NaCuSeF [P4/nmm] | r2SCAN+rVV10 | formation energy per atom -1.38 eV/atom
ordered Cd$_{0.5}$Zn$_{0.5}$P$_{2}$ [Pc] | r2SCAN+rVV10 | net spin moment 0.00 μB per atom
ordered GeSe$_{0.5}$S$_{0.5}$ [Pmc2$_{1}$] | r2SCAN+rVV10 | volume 22.4 Å^3/atom
rock-salt scandium monoselenide [Fm$\bar{3}$m] | phonons alone in PBEsol, at 300 K | electron λ$_{mfp}$(300 K) 2.4 nm
V4CAs3 [P63/mmc], (10-10) surface | DFT (PBEsol) | surface energy σ 2.10 J/m2
PbSnTeSe [R3m] | r2SCAN+rVV10 | volume 30.4 Å^3/atom
Li$_{2}$CuSb [Cmcm] | Boltzmann equation in the hybrid HSE06 (remark: without scattering by electrons; metallic, and in good metals electrons carry most of the heat; the lattice part leaves out scattering by electrons, so may be too high) | κ$_{L}$,max/κ$_{L}$,min at room temperature (HSE06, BTE) 2.30 | LTC in the most thermally resistive direction at room temperature from the phonon Boltzmann equation at the HSE06 level 1.89 W m⁻¹ K⁻¹ | mean phonon thermal conductivity at room temperature from Boltzmann transport with the HSE06 hybrid functional 2.73 W m⁻¹ K⁻¹
HgNiMn$_{2}$O$_{6}$ [R$\bar{3}$], (0001) face | r2SCAN+U | surface energy σ 0.50 J/m2